Within DFT-PBEsol, tetragonal W$_{4}$Os$_{8}$GaSn$_{3}$ (I4/mmm) (remark: doubtful: the cell and its end members may not have kept one structure) is found to have an energy of mixing from WOs2Ga and WOs2Sn in the P4/mmm structure of 10.54 meV/atom.